First-principles data

Within BEEF-vdW on rev-vdW-DF2 geometries, an ordered monolayer of C6H6O (R-OH → RO* + H*, R = phenyl, H* on a surface anion) on clean (110) facet of RuO₂ (2-molecule cell, 3.4 molecules/nm²) (remark: not checked against measurements; r2SCAN+rVV10's magnetism here may be an artefact) is found to have a work function of the unfunctionalized surface of 5.79 eV.

Within HSE06, the La_Hf–Lu_Hf complex in m-HfO₂ (charge -1, spin 1/2, about C1 symmetry, nucleus: Hf with 7 O at 2.03 to 2.30 Å, 3.97 Å from the atom with the most spin) (remark: this charge is never the stable one) is found to have a net unpaired spin inside the atomic Voronoi polyhedron of 0.005 electrons, a Np↑ − Np↓ in the atom's PAW sphere of 0.001 electrons and a d-projected spin magnetization within the atom's PAW sphere of 0.003 electrons.

Within HSE06, Hf on Al's site next to Si on Al's site in theta-Al2O3 (C2/m) (charge -1, spin 1/2, on the Al site with 4 O at a mean 1.77 Å and the Al site with 6 O at a mean 1.93 Å, about Cs symmetry, nucleus: O with 4 Al at 1.81 to 1.99 Å, 4.21 Å from the atom with the most spin, mean of 2 alike) is found to have a ¹⁷O HFC principal value Aii (lowest in magnitude) of -18.4 MHz, a ¹⁷O principal hyperfine coupling constant (middle by magnitude) of -18.5 MHz, a ¹⁷O HFC principal value Aii (greatest in magnitude) of -24.1 MHz and a core-polarization contribution to the ¹⁷O isotropic hyperfine coupling constant of 0.98 MHz.

The band of the O-H stretch of weakly hydrogen-bonded OH bonded to Hf and Si (one mode per cell) at the reacting site after the step O-HfI3* + NH3 → O-HfI2(NH2)* + HI (earlier: HfI4 binds at O-H and loses I as HI) on α-cristobalite SiO2(101) with 4.9 single silanols per nm² (1.6 nm² cell) was studied in rev-vdW-DF2 (remark: not checked against measurements; the product may have lower forms), where its out-of-plane IR intensity per cell equals 19 km/mol.

Within RPBE//r²SCAN+rVV10, the reaction Sb(CH3)3(g) → Sb(CH3)2* + CH3* (dissociative adsorption) at two atoms of one trimer (bare As and bare As) on clean (2×2)-reconstructed GaAs(111)B surface (1.66 nm² slab cell) (remark: not checked against measurements; other bonds change too) is found to have an E_rxn (product vs. separated reactants) of 1.52 eV.

Within r²SCAN, a near-interface V_Ga at HfO₂/GaAs(110) (5.0 Å into GaAs from interface 2, lower (110) face of GaAs against HfO₂, site bonded to 4 As) (remark: one site in one model; a broken-symmetry spin state; the same calculation in HSE06 missed its lab check) is found to have an effective Hubbard correlation energy U of the defect at charge -2 of 0.35 eV.

Within r²SCAN-D4//rev-vdW-DF2, the sublimation 1/2 Os2(C5Me5)2H4(s) → OsC10H17(g) (P2/c molecular crystal with 2 formula units in the primitive unit cell) (remark: the same calculation in rev-vdW-DF2 missed its lab check on differences between like compounds) is found to have an electronic sublimation energy (no vibrational corrections) of 314.5 kJ/mol and a ΔH_sub(298 K) of 307.8 kJ/mol.

Within r²SCAN+rVV10, a 3-atom Sb cluster on bare wurtzite ZnO(10-10) (lowest flat-lying form) is found to have a d_min(Sb-Sb) in the cluster of 2.81 angstrom, a shortest bond length to surface O of 2.07 angstrom, a cluster charge by Bader (QTAIM) partitioning of 0.72 e, a net Hirshfeld spin moment of the cluster of 0.6 μB and an adhesion energy relative to the free cluster frozen in its supported geometry (positive = bound) of 3.37 eV.

An O atom (bonded to 4 In; 3.63 Å from the defect) at an O vacancy holding one H (charge -1; as H on metal; the missing O was bonded to 4 In; nearest metals In at 1.9 Å, In at 2.2 Å, In at 2.4 Å, In at 2.4 Å and In at 3.4 Å) in In₂O₃ in the amorphous state was studied in r²SCAN (remark: such values missed their lab check; a learned potential made the glass; it may ionize in a larger cell; metals trap two of the electrons, and in HSE06 such forms are almost never as stable as charge +1; includes a lasting rearrangement of the glass; the sign means little, as η is near 1), where its NQCC C_Q for ¹⁷O equals 3.21 MHz and its electric-field-gradient (EFG) asymmetry η equals 0.98.

Bi on Sn's site in rutile SnO2 (P42/mnm) (charge 0, spin 1/2, about D2h symmetry, nucleus: O with 2 Sn at 2.04 Å and 1 Bi at 2.16 Å, 2.16 Å from the atom with the most spin, mean of 2 alike) was studied in DD-PBE0 on HSE06 geometries, where its isotropic part of the ¹⁷O hyperfine tensor equals -84.9 MHz, its ¹⁷O anisotropic HFCC A_aniso (A∥ = A_iso + 2A_aniso) equals -14.9 MHz, its electric quadrupole interaction constant eQV_zz/h of O-17 equals 6.56 MHz and its net unpaired spin inside the atomic Voronoi polyhedron equals 0.091 electrons.

The etch step HCl(g) → Cl (on 1 W) + H (on 1 W) (HCl splitting its H-Cl bond, starting over W and N) on bare tetragonal W2N(001), of the β-Mo2N type (1.46 nm² cell) was studied in r²SCAN+rVV10 (remark: not checked against measurements; no saddle was found; the surface is metastable, as it has a lower form), where its reaction barrier with respect to the path's starting point equals 0.00 eV.

A surface O atom (bonded to 3 La, and to Hf of the adsorbate; 0.3 Å below the adsorbate-free surface's top heavy atom) beside the adsorbed product of the step O-Hf(NEtMe)3* + H2O → O-Hf(NEtMe)2(OH)* + HNEtMe (earlier: Hf(NEtMe)4 binds at O-H and loses NEtMe as HNEtMe) on hydroxylated hexagonal La2O3(0001), with 10.0 OH per nm² (coverage 0.83 per nm²) was studied in r²SCAN ΔSCF on r²SCAN+rVV10 geometries (remark: its lab check passed, but had no case like this; one of several forms of this termination; the surface is metastable, as it has a lower form; the product may have lower forms; a little less sure, as it converged slowly), where its O 1s core-level binding energy (CLBE, from the surface's pre-adsorption vacuum level, aligned to one measured peak) equals 532.43 eV.

The Fe_Ga–S_O complex in monoclinic Ga₂O₃ (charge +2, spin 5/2, on the O site with 3 Ga at a mean 1.91 Å and the Ga site with 6 O at a mean 2.00 Å, about C1 symmetry, nucleus: Ga with 4 O at 1.84 to 1.86 Å, 3.37 Å from the atom with the most spin) was studied in DD-PBE0 on HSE06 geometries (remark: the isotropic part lacks core polarization), where its isotropic hyperfine parameter a(⁶⁹Ga) equals 6.75 MHz and its ⁶⁹Ga anisotropic hyperfine parameter b (A∥ = a + 2b) equals 0.85 MHz.

The Hf_Zr–Y_Zr complex in baddeleyite (O₂Zr) (charge +1, spin 1, about C1 symmetry, nucleus: Y with 7 O at 2.17 to 2.37 Å, part of the defect, 2.37 Å from the atom with the most spin) was studied in HSE06 (remark: the isotropic part lacks core polarization), where its smallest-magnitude principal value of the ⁸⁹Y hyperfine tensor equals 2.15 MHz, its yttrium-89 principal hyperfine coupling of intermediate magnitude equals 2.68 MHz and its ⁸⁹Y principal hyperfine coupling constant (largest in magnitude) equals 2.93 MHz.

Within LAK on r²SCAN geometries, a Zn atom (bonded to 4 O at 1.96 to 2.05 Å) in amorphous In-Zn oxide (In:Zn = 1:1) (defect-free, quenched sample 6) (remark: such values missed their lab check; a learned potential made the glass) is found to have a QCC C_Q for Zn-67 of 15.2 MHz.

The P_Ge–v_Ge complex in Ge (at the measured lattice, charge -2, spin 1/2, about Cs symmetry, nucleus: Ge with 3 Ge at 2.48 to 2.53 Å, with the most spin, mean of 2 alike) was studied in r²SCAN on HSE06 geometries (remark: probably depends on the cell's size; sensitive to the k-mesh), where its net unpaired spin inside the atomic Voronoi polyhedron equals 0.150 electrons.

A substitutional vanadium impurity at the magnesium site in normal spinel Al₂MgO₄ was studied in DD-RSH-CAM (remark: this method missed its lab check on levels), where its emission FWHM at room temperature for hole capture in charge state 0 equals 0.88 eV.

the reaction Ru(chd)(CO)3* → Ru(cyclo[CH2CHCHCHCHCH])(CO)3* + H* on Ru(10-15) precovered with 5.9 O per nm² (1.69 nm² cell, chd: 1,3-cyclohexadiene) was studied in RPBE//rev-vdW-DF2 (remark: the layer rearranges into a higher form than its reference, and a lower one may exist; the search may have missed a lower arrangement of the layer; the clean surface was searched harder than the layer; it binds differently on the clean surface), where its transition-state destabilization relative to the clean surface, both energies referenced to the gas (positive = less stable) equals 1.85 eV.

a 4-atom Sn cluster on a free monolayer of MoS2, with one top S in 16 missing (lowest form found, unreacted with the surface) was studied in r²SCAN+rVV10 (remark: this method missed its lab check; the flat form isn't level), where its binding energy per atom relative to free atoms (positive = bound) equals 2.96 eV.

The Al_Ga–F_N complex in GaN (charge +1, spin 1/2, about Cs symmetry, nucleus: F with 1 Al at 1.81 Å, part of the defect, 2.66 Å from the atom with the most spin) was studied in HSE06 (remark: this charge is never the stable one; in a test radical the isotropic part was over 25% off the all-electron value), where its a_iso(¹⁹F) equals 1507 MHz and its ¹⁹F axial hyperfine parameter (A∥ − a_iso)/2 equals 92.5 MHz.

Within PBEsol (partly with r²SCAN force constants) + T-matrix, Mn_Si in 4H-CSi (-1 charge state with 4 unpaired electrons, at the Si k site of the 4H polytype) (remark: not checked against measurements; the defect's scattering is probably a little low; a charged defect's resonance can depend on the cell's size; leaves out scattering by the defect's spin or reorientation; rough, as its electronic state depends on the k-points; rough, as an atom is too loosely held to be harmonic; sensitive to a small gap between the defect's levels) is found to have a lowest resonance frequency of phonon scattering from scattering phase shifts, sharp and broad resonances alike of 0.56 THz.

An Er atom occupying a C lattice site in Si₂CN₄ (silicon carbodiimide nitride) (Aea2) was studied in HSE06 (remark: a charge may not be stable; the host's gap may be too narrow; not checked against measurements; 4f levels left out), where its (2+/1+) CTL above the VBM equals 1.70 eV, its (2+/1+) CTL below the CBM equals 4.08 eV, its (1+/0) CTL above the VBM equals 1.87 eV and its (1+/0) CTL below the CBM equals 3.91 eV.

Within HSE06 on r²SCAN+rVV10 geometries, Be and Ge co-doped wurtzite AlN (16.7% and 16.7% of cation sites, respectively) (0 GPa, Al₃₂Be₈Ge₈N₄₈ quasirandom supercell, single configuration) (remark: this method missed its lab check) is found to have a theoretical Eg (counting any defect levels) of 4.33 eV.

Within r²SCAN, Clᵢ in Ni₃Si (Pm3̄m) (additional low-lying site, Cl located 1.24 Å from the nearest unrelaxed Ni position and adjacent to 6 Ni and 2 Si, host Ni relaxed away from the lattice sites) is found to have a smallest ħω of the three localized Cl modes in a rigid host lattice of 20 meV, a second-lowest of the three local vibrational mode energies of Cl (host atoms fixed) of 29 meV and a highest of the three localised-mode energies of chlorine (frozen host) of 59 meV.

the gas-phase abstraction Cu(P(CH3)3)(acac) + CH3 → Cu(CH3C(O)CHC(CH2)O)(P(CH3)3) + CH4 (acac: acetylacetonate) was studied in PBE0-D3(BJ)//ωB97X-D3(BJ) (remark: the same calculation in ωB97M-V missed its lab check on transition metals' reaction enthalpies), where its enthalpy change of the reaction at 298 K equals -46.4 kJ/mol.